Simulation summary

A-type La₂O₃, diffusion of interstitial sulfur, path: the lowest for long-range travel within one plane, charge +2
functional: r2SCAN
remark: a rival form or path lies close; not checked against measurements
activation volume for migration (positive when the barrier increases with pressure): 9.6 Å^3
strain derivative of the migration barrier for biaxial strain in the (001) plane (tensile positive): 8 meV/%
lower limit over orientations of the slope of hopping barrier versus tensile strain, uniaxial loading along [100]: -105 meV/%
max. dE_m/dε over orientations (uniaxial stress ∥ [100], tensile ε > 0): 55 meV/%